crystal; system; theory; remark; result
(101) surface of α-cristobalite SiO2 with a single-silanol density of 4.9 nm⁻²; "etch step (*NH)2(*O)SiF + H(g) → (*NH)2SiHF + *O• (H• breaking the Si-O back bond, from the Si side; NH in place of two of the site's O neighbours), cell area 1.63 nm²"; rev-vdW-DF2//r²SCAN+rVV10; not checked against measurements; "reactant adsorption energy (negative if bound) -0.09 eV; E(product) − E(separated reactants) 1.84 eV"
β-Si3N4(0001) with 6.0 Si-H and 6.0 NH per nm²; etch step (*N)2(*NH)SiH + HCl(g) → (*N)2SiHCl···*NH2 (HCl adding across the Si-N back bond (to *NH)), 1.50 nm² cell; RPBE//r²SCAN+rVV10; not checked against measurements; reactant adsorption energy (negative if bound) 0.05 eV
H-covered Ge(110) with one adatom bound to each topmost Ge; etch step F2(g) → 2 F (together on the site's own Ge), with the surface's Ge-Ge (the named bond) and Ge-F parted, and Ge-F formed (the first reaction of F2 near the Ge-Ge back bond of (*Ge)(*GeH)2GeF), cell area 1.36 nm²; r²SCAN+rVV10; not checked against measurements; "reactant adsorption energy (negative if bound) -0.16 eV; E(product) − E(separated reactants) -6.17 eV"
otherwise H-covered Si(001)-2×1; reaction GeCl4(g) → GeCl3* + Cl* (dissociative adsorption) at neighbouring atoms of two dimers in one row (bare Si and bare Si), 2.36 nm² cell; HSE06-D3(BJ)//r²SCAN+rVV10; not checked against measurements; "adsorption energy before reaction (negative if bound) -0.53 eV; energy of the product relative to the separated reactants -3.54 eV"